Computed values

crystal & case & method & remark & result \\
\hline
hexagonal SiC (4H, P6₃mc) containing 3.8×10²⁰ As atoms/cm³ in place of 0.781% of the C atoms & ordered neutral h-site dopants, 4 Si neighbors, undoped-host lattice (r2SCAN), site sym. 3m, w/o SOC & TASK on r²SCAN geometries & not checked against measurements; another form is close in energy, and other methods may prefer it & shift of the valence band maximum on doping, referenced to the host atomic cores 0.014 eV; fraction of spectral weight preserved at the valence band edge 98 %; As character of the VBM 1.9 %; shift of the conduction band minimum on doping, referenced to the host atomic cores -0.064 eV; spectral weight P$_{Km}$(k) of the conduction band edge state 93 %; As-projected weight of the conduction-band edge 1.0 % \\
hexagonal SiC (4H, P6₃mc) containing 3.8×10²⁰ P atoms/cm³ in place of 0.781% of the Si atoms & neutral dopant in a periodic supercell, quasi-cubic site with 4 C neighbors, undoped r2SCAN lattice parameters, 3m site symmetry, without SOC & TASK on r²SCAN geometries & not checked against measurements; another form is close in energy, and other methods may prefer it & shift of the valence band maximum on doping, referenced to the host atomic cores -0.012 eV; fraction of spectral weight preserved at the valence band edge 99 %; P character of the VBM 0.1 %; shift of the conduction band minimum on doping, referenced to the host atomic cores -0.038 eV; spectral weight P$_{Km}$(k) of the conduction band edge state 96 %; P-projected weight of the conduction-band edge 1.8 % \\
c-Si (Fd-3m) at a substitutional Bi doping level of 9.2×10²⁰ cm⁻³ (atomic fraction 1.85%) & periodically repeated neutral dopants, lattice constants fixed at the undoped r2SCAN values, no SOC & TASK on r²SCAN geometries & not checked against measurements & shift of the valence band maximum on doping, referenced to the host atomic cores -0.021 eV; fraction of spectral weight preserved at the valence band edge 98 %; Bi character of the VBM 4.8 %; shift of the conduction band minimum on doping, referenced to the host atomic cores -0.112 eV; spectral weight P$_{Km}$(k) of the conduction band edge state 90 %; Bi-projected weight of the conduction-band edge 6.1 % \\
P42/mnm phase of SnO$_{2}$ containing 1.1×10²¹ niobium atoms per cm³ in place of 4.17% of its tin atoms & periodically repeated neutral dopants, lattice constants fixed at the undoped r2SCAN values, no SOC & TASK on r²SCAN geometries & not checked against measurements; dopant states pin the Fermi level, so the carrier count is an estimate & shift of the valence band maximum on doping, referenced to the host atomic cores -0.007 eV; fraction of spectral weight preserved at the valence band edge 100 %; Nb character of the VBM 0.0 %; energy of the minority-spin valence band edge relative to the majority-spin edge -0.007 eV; shift of the conduction band minimum on doping, referenced to the host atomic cores 0.145 eV; spectral weight P$_{Km}$(k) of the conduction band edge state 91 % \\
In-substituted SiGe (F-43m, 3.7% In occupancy on the Ge site, 8.7×10²⁰ cm⁻³) & neutral dopants arranged periodically in an ordered alloy, fixed undoped r2SCAN cell, without spin-orbit interaction & r2SCAN & not checked against measurements & shift of the valence band maximum on doping, referenced to the host atomic cores 0.225 eV; fraction of spectral weight preserved at the valence band edge 83 %; In character of the VBM 8.8 %; shift of the conduction band minimum on doping, referenced to the host atomic cores 0.063 eV; spectral weight P$_{Km}$(k) of the conduction band edge state 97 %; In-projected weight of the conduction-band edge 1.7 % \\
aluminum-doped Si$_{3}$Ge (P-4m2) containing 2.5×10²⁰ cm⁻³ of substitutional Al_Si (0.694% of that sublattice) & ordered alloy, periodic array of neutral dopants, site beside 2 Si and 2 Ge, at the undoped r2SCAN lattice, site symmetry mm2, no spin-orbit coupling & LAK on r²SCAN geometries & not checked against measurements; another form is close in energy, and other methods may prefer it & shift of the valence band maximum on doping, referenced to the host atomic cores 0.062 eV; fraction of spectral weight preserved at the valence band edge 91 %; Al character of the VBM 1.8 %; shift of the conduction band minimum on doping, referenced to the host atomic cores 0.018 eV; spectral weight P$_{Km}$(k) of the conduction band edge state 99 %; Al-projected weight of the conduction-band edge 0.3 % \\
Si3Ge (P-4m2) with As on 6.25% of the Ge sites (7.5×10²⁰ cm⁻³) & ordered alloy, periodic array of neutral dopants, at the undoped r2SCAN lattice, no spin-orbit coupling & TASK on r²SCAN geometries & not checked against measurements & shift of the valence band maximum on doping, referenced to the host atomic cores -0.064 eV; fraction of spectral weight preserved at the valence band edge 99 %; As character of the VBM 1.5 %; shift of the conduction band minimum on doping, referenced to the host atomic cores -0.141 eV; spectral weight P$_{Km}$(k) of the conduction band edge state 95 %; As-projected weight of the conduction-band edge 5.1 % \\
In$_{2}$O$_{3}$:H (Ia-3, [H] = 9.5×10²⁰ cm⁻³, 2.08% of O sites) & periodically repeated neutral dopants, lattice constants fixed at the undoped r2SCAN values, no SOC & HSE06 on r²SCAN geometries & not checked against measurements & shift of the valence band maximum on doping, referenced to the host atomic cores -0.025 eV; fraction of spectral weight preserved at the valence band edge 96 %; H character of the VBM 0.1 %; shift of the conduction band minimum on doping, referenced to the host atomic cores 0.114 eV; spectral weight P$_{Km}$(k) of the conduction band edge state 93 %; H-projected weight of the conduction-band edge 2.4 % \\
7.6×10²⁰ cm⁻³ N-doped SiC (polytype 3C, F-43m, Si-site dopant fraction 1.56%) & periodic impurity array (q = 0), undoped r2SCAN latt. params., site sym. 3m, w/o SOC & LAK on r²SCAN geometries & not checked against measurements & shift of the valence band maximum on doping, referenced to the host atomic cores 0.003 eV; fraction of spectral weight preserved at the valence band edge 84 %; N character of the VBM 1.1 %; energy of the minority-spin valence band edge relative to the majority-spin edge -0.095 eV; shift of the conduction band minimum on doping, referenced to the host atomic cores 0.051 eV; spectral weight P$_{Km}$(k) of the conduction band edge state 89 % \\
β-phase Ga$_{2}$O$_{3}$ (C2/m) at a doping level of 1.6×10²¹ cm⁻³ (In substituting for 4.17% of the Ga atoms) & charge-neutral periodic doping, site bonded to 6 oxygen atoms, cell fixed to the undoped r2SCAN lattice, dopant site symmetry m, no spin-orbit interaction & r2SCAN & not checked against measurements & shift of the valence band maximum on doping, referenced to the host atomic cores -0.012 eV; fraction of spectral weight preserved at the valence band edge 97 %; In character of the VBM 0.4 %; shift of the conduction band minimum on doping, referenced to the host atomic cores 0.017 eV; spectral weight P$_{Km}$(k) of the conduction band edge state 99 %; In-projected weight of the conduction-band edge 3.6 % \\
c-Si (Fd-3m) at a substitutional Pb doping level of 7.7×10²⁰ cm⁻³ (atomic fraction 1.56%) & periodically repeated neutral dopants, lattice constants fixed at the undoped r2SCAN values, no SOC & r2SCAN & not checked against measurements & shift of the valence band maximum on doping, referenced to the host atomic cores 0.065 eV; fraction of spectral weight preserved at the valence band edge 94 %; Pb character of the VBM 5.3 %; shift of the conduction band minimum on doping, referenced to the host atomic cores -0.007 eV; spectral weight P$_{Km}$(k) of the conduction band edge state 96 %; Pb-projected weight of the conduction-band edge 2.5 % \\
c-Ge (Fd-3m) at a substitutional As doping level of 2.0×10²⁰ cm⁻³ (atomic fraction 0.463%) & periodic charge-neutral doping, pristine r2SCAN lattice constants, SOC not included, using the L-valley conduction band edge & LAK on r²SCAN geometries & not checked against measurements & shift of the valence band maximum on doping, referenced to the host atomic cores -0.019 eV; fraction of spectral weight preserved at the valence band edge 100 %; As character of the VBM 0.3 %; shift of the conduction band minimum on doping, referenced to the host atomic cores -0.039 eV; spectral weight P$_{Km}$(k) of the conduction band edge state 97 %; As-projected weight of the conduction-band edge 1.2 % \\
β-Ga2O3 (C2/m) with Ge on 8.33% of the Ga sites (3.2×10²¹ cm⁻³) & periodic array of neutral dopants, site beside 4 O, at the undoped r2SCAN lattice, site symmetry m, no spin-orbit coupling & LAK on r²SCAN geometries & not checked against measurements; another form is close in energy, and other methods may prefer it & shift of the valence band maximum on doping, referenced to the host atomic cores -0.097 eV; fraction of spectral weight preserved at the valence band edge 95 %; Ge character of the VBM 0.1 %; shift of the conduction band minimum on doping, referenced to the host atomic cores -0.380 eV; spectral weight P$_{Km}$(k) of the conduction band edge state 94 %; Ge-projected weight of the conduction-band edge 11 % \\
B-substituted SiGe (F-43m, 3.7% B occupancy on the Si site, 8.7×10²⁰ cm⁻³) & neutral dopants arranged periodically in an ordered alloy, fixed undoped r2SCAN cell, without spin-orbit interaction & TASK on r²SCAN geometries & not checked against measurements & shift of the valence band maximum on doping, referenced to the host atomic cores 0.095 eV; fraction of spectral weight preserved at the valence band edge 99 %; B character of the VBM 1.9 %; shift of the conduction band minimum on doping, referenced to the host atomic cores 0.072 eV; spectral weight P$_{Km}$(k) of the conduction band edge state 99 %; B-projected weight of the conduction-band edge 0.9 % \\
c-Ge (Fd-3m) at a substitutional N doping level of 6.8×10²⁰ cm⁻³ (atomic fraction 1.56%) & periodic charge-neutral doping, pristine r2SCAN lattice constants, SOC not included, using the L-valley conduction band edge & TASK on r²SCAN geometries & not checked against measurements & shift of the valence band maximum on doping, referenced to the host atomic cores -0.078 eV; fraction of spectral weight preserved at the valence band edge 92 %; N character of the VBM 1.9 % \\
2H-WS2 (P63/mmc) with As on 6.25% of the S sites (2.3×10²¹ cm⁻³) & bulk layered crystal, periodic array of neutral dopants, at the undoped r2SCAN+rVV10 lattice, no spin-orbit coupling & LAK on r²SCAN+rVV10 geometries & not checked against measurements & shift of the valence band maximum on doping, referenced to the host atomic cores 0.221 eV; fraction of spectral weight preserved at the valence band edge 93 %; As character of the VBM 5.8 %; shift of the conduction band minimum on doping, referenced to the host atomic cores 0.056 eV; spectral weight P$_{Km}$(k) of the conduction band edge state 93 %; As-projected weight of the conduction-band edge 0.7 % \\
Bi-substituted SiGe (F-43m, 1.56% Bi occupancy on the Ge site, 3.7×10²⁰ cm⁻³) & neutral dopants arranged periodically in an ordered alloy, fixed undoped r2SCAN cell, without spin-orbit interaction & LAK on r²SCAN geometries & not checked against measurements & shift of the valence band maximum on doping, referenced to the host atomic cores -0.015 eV; fraction of spectral weight preserved at the valence band edge 100 %; Bi character of the VBM 1.2 %; shift of the conduction band minimum on doping, referenced to the host atomic cores -0.050 eV; spectral weight P$_{Km}$(k) of the conduction band edge state 92 %; Bi-projected weight of the conduction-band edge 4.3 % \\
Al-doped ZnO (P63mc, 6.25% of Zn sites substituted, 2.6×10²¹ cm⁻³) & periodically repeated neutral dopants, lattice constants fixed at the undoped r2SCAN values, no SOC & r2SCAN & not checked against measurements & shift of the valence band maximum on doping, referenced to the host atomic cores -0.042 eV; fraction of spectral weight preserved at the valence band edge 75 %; Al character of the VBM 0.1 %; shift of the conduction band minimum on doping, referenced to the host atomic cores -0.120 eV; spectral weight P$_{Km}$(k) of the conduction band edge state 99 %; Al-projected weight of the conduction-band edge 2.4 % \\
c-Ge (Fd-3m) at a substitutional Te doping level of 2.0×10²⁰ cm⁻³ (atomic fraction 0.463%) & periodic charge-neutral doping, pristine r2SCAN lattice constants, SOC not included, using the L-valley conduction band edge & LAK on r²SCAN geometries & not checked against measurements; its carriers are neither clearly free nor bound & shift of the valence band maximum on doping, referenced to the host atomic cores -0.028 eV; fraction of spectral weight preserved at the valence band edge 99 %; Te character of the VBM 0.6 %; energy of the minority-spin valence band edge relative to the majority-spin edge 0.001 eV; shift of the conduction band minimum on doping, referenced to the host atomic cores -0.058 eV; spectral weight P$_{Km}$(k) of the conduction band edge state 90 % \\
4H-SiC (P63mc) with As on 2.08% of the Si sites (1.0×10²¹ cm⁻³) & periodic array of neutral dopants, site beside 4 C (quasi-cubic), at the undoped r2SCAN lattice, site symmetry 3m, no spin-orbit coupling & TASK on r²SCAN geometries & not checked against measurements; another form is close in energy, and other methods may prefer it & shift of the valence band maximum on doping, referenced to the host atomic cores -0.034 eV; fraction of spectral weight preserved at the valence band edge 99 %; As character of the VBM 0.3 %; shift of the conduction band minimum on doping, referenced to the host atomic cores -0.074 eV; spectral weight P$_{Km}$(k) of the conduction band edge state 99 %; As-projected weight of the conduction-band edge 4.0 % \\
InP (F-43m) with Si on 3.12% of the In sites (6.1×10²⁰ cm⁻³) & periodic array of neutral dopants, at the undoped r2SCAN+rVV10 lattice, no spin-orbit coupling & HSE06 on r²SCAN geometries & not checked against measurements & shift of the valence band maximum on doping, referenced to the host atomic cores -0.059 eV; fraction of spectral weight preserved at the valence band edge 97 %; Si character of the VBM 0.3 %; shift of the conduction band minimum on doping, referenced to the host atomic cores -0.157 eV; spectral weight P$_{Km}$(k) of the conduction band edge state 91 %; Si-projected weight of the conduction-band edge 2.9 % \\
bismuth-doped Si$_{3}$Ge (P-4m2) containing 7.5×10²⁰ cm⁻³ of substitutional Bi_Ge (6.25% of that sublattice) & neutral dopants arranged periodically in an ordered alloy, fixed undoped r2SCAN cell, without spin-orbit interaction & TASK on r²SCAN geometries & not checked against measurements & shift of the valence band maximum on doping, referenced to the host atomic cores -0.029 eV; fraction of spectral weight preserved at the valence band edge 99 %; Bi character of the VBM 2.7 %; shift of the conduction band minimum on doping, referenced to the host atomic cores -0.255 eV; spectral weight P$_{Km}$(k) of the conduction band edge state 88 %; Bi-projected weight of the conduction-band edge 8.3 % \\
hexagonal SiC (4H, P6₃mc) containing 7.6×10²⁰ Bi atoms/cm³ in place of 1.56% of the Si atoms & neutral dopant in a periodic supercell, quasi-cubic site with 4 C neighbors, undoped r2SCAN lattice parameters, 3m site symmetry, without SOC & LAK on r²SCAN geometries & not checked against measurements; another form is close in energy, and other methods may prefer it & shift of the valence band maximum on doping, referenced to the host atomic cores -0.006 eV; fraction of spectral weight preserved at the valence band edge 96 %; Bi character of the VBM 1.1 %; energy of the minority-spin valence band edge relative to the majority-spin edge 0.010 eV; shift of the conduction band minimum on doping, referenced to the host atomic cores -0.025 eV; spectral weight P$_{Km}$(k) of the conduction band edge state 84 % \\
aluminum-doped Si$_{3}$Ge (P-4m2) containing 7.5×10²⁰ cm⁻³ of substitutional Al_Si (2.08% of that sublattice) & ordered alloy, periodic array of neutral dopants, site beside 2 Si and 2 Ge, at the undoped r2SCAN lattice, site symmetry mm2, no spin-orbit coupling & LAK on r²SCAN geometries & not checked against measurements; another form is close in energy, and other methods may prefer it & shift of the valence band maximum on doping, referenced to the host atomic cores 0.110 eV; fraction of spectral weight preserved at the valence band edge 96 %; Al character of the VBM 2.4 %; shift of the conduction band minimum on doping, referenced to the host atomic cores 0.055 eV; spectral weight P$_{Km}$(k) of the conduction band edge state 98 %; Al-projected weight of the conduction-band edge 0.8 % \\
Si3Ge (P-4m2) with Al on 4.17% of the Si sites (1.5×10²¹ cm⁻³) & ordered alloy, periodic array of neutral dopants, site beside 2 Si and 2 Ge, at the undoped r2SCAN lattice, site symmetry mm2, no spin-orbit coupling & r2SCAN & not checked against measurements; another form is close in energy, and other methods may prefer it & shift of the valence band maximum on doping, referenced to the host atomic cores 0.181 eV; fraction of spectral weight preserved at the valence band edge 94 %; Al character of the VBM 3.8 %; shift of the conduction band minimum on doping, referenced to the host atomic cores 0.094 eV; spectral weight P$_{Km}$(k) of the conduction band edge state 98 %; Al-projected weight of the conduction-band edge 2.3 % \\
SnO$_{2}$ (P42/mnm) doped on the Sn site at an atomic ratio Zr/(Zr + Sn) = 2.08% (5.7×10²⁰ cm⁻³) & periodically repeated neutral dopants, lattice constants fixed at the undoped r2SCAN values, no SOC & r2SCAN & not checked against measurements & shift of the valence band maximum on doping, referenced to the host atomic cores -0.002 eV; fraction of spectral weight preserved at the valence band edge 100 %; Zr character of the VBM 0.0 %; shift of the conduction band minimum on doping, referenced to the host atomic cores 0.091 eV; spectral weight P$_{Km}$(k) of the conduction band edge state 96 %; Zr-projected weight of the conduction-band edge 0.3 % \\
cubic In$_{2}$O$_{3}$ (Ia-3) doped with 1.9×10²¹ cm⁻³ Sb (6.25% of the In sites) & dopants: neutral and periodic, site neighbors: 6 O, lattice: undoped r2SCAN, SOC: off & r2SCAN & not checked against measurements & shift of the valence band maximum on doping, referenced to the host atomic cores -0.070 eV; fraction of spectral weight preserved at the valence band edge 95 %; Sb character of the VBM 0.3 % \\
Si3Ge (P-4m2) with N on 2.08% of the Si sites (7.5×10²⁰ cm⁻³) & ordered alloy, periodic array of neutral dopants, site beside 4 Si, at the undoped r2SCAN lattice, site symmetry m, no spin-orbit coupling & TASK on r²SCAN geometries & not checked against measurements & shift of the valence band maximum on doping, referenced to the host atomic cores -0.047 eV; fraction of spectral weight preserved at the valence band edge 88 %; N character of the VBM 2.0 %; energy of the minority-spin valence band edge relative to the majority-spin edge -0.034 eV; shift of the conduction band minimum on doping, referenced to the host atomic cores 0.024 eV; spectral weight P$_{Km}$(k) of the conduction band edge state 95 % \\
InGaZnO$_{4}$ (R3m) containing 1.4×10²¹ cm⁻³ of Nb_Ga defects (11.1% of Ga sites) & crystalline, Ga and Zn in distinct layers, ordered neutral dopants, lattice constants fixed at pristine r2SCAN values, dopant site symmetry m, SOC neglected & r2SCAN & not checked against measurements; another form is close in energy, and other methods may prefer it & shift of the valence band maximum on doping, referenced to the host atomic cores -0.059 eV; fraction of spectral weight preserved at the valence band edge 96 %; Nb character of the VBM 0.3 %; energy of the minority-spin valence band edge relative to the majority-spin edge 0.008 eV; shift of the conduction band minimum on doping, referenced to the host atomic cores 0.051 eV; spectral weight P$_{Km}$(k) of the conduction band edge state 96 % \\
GaN (P63mc) with Se on 2.78% of the N sites (1.2×10²¹ cm⁻³) & periodic array of neutral dopants, at the undoped r2SCAN lattice, no spin-orbit coupling & r2SCAN & not checked against measurements & shift of the valence band maximum on doping, referenced to the host atomic cores -0.005 eV; fraction of spectral weight preserved at the valence band edge 96 %; Se character of the VBM 4.1 %; shift of the conduction band minimum on doping, referenced to the host atomic cores -0.027 eV; spectral weight P$_{Km}$(k) of the conduction band edge state 96 %; Se-projected weight of the conduction-band edge 0.8 % \\
Mg-substituted GaAs (F-43m, 3.12% Mg occupancy on the Ga site, 6.9×10²⁰ cm⁻³) & periodically repeated neutral dopants, lattice constants fixed at the undoped r2SCAN values, no SOC & TASK on r²SCAN geometries & not checked against measurements & shift of the valence band maximum on doping, referenced to the host atomic cores 0.056 eV; fraction of spectral weight preserved at the valence band edge 98 %; Mg character of the VBM 0.4 %; shift of the conduction band minimum on doping, referenced to the host atomic cores 0.065 eV; spectral weight P$_{Km}$(k) of the conduction band edge state 91 %; Mg-projected weight of the conduction-band edge 0.0 % \\
In2O3 (Ia-3) with H on 4.17% of the O sites (1.9×10²¹ cm⁻³) & periodic array of neutral dopants, at the undoped r2SCAN lattice, no spin-orbit coupling & LAK on r²SCAN geometries & not checked against measurements & shift of the valence band maximum on doping, referenced to the host atomic cores -0.047 eV; fraction of spectral weight preserved at the valence band edge 94 %; H character of the VBM 0.2 %; shift of the conduction band minimum on doping, referenced to the host atomic cores 0.415 eV; spectral weight P$_{Km}$(k) of the conduction band edge state 87 %; H-projected weight of the conduction-band edge 4.9 % \\